Y3Pa4C10 [I4/mmm] by the RPA on formation and cohesion (on r2SCAN's orbitals) → formation energy by the RPA -0.52 eV per atom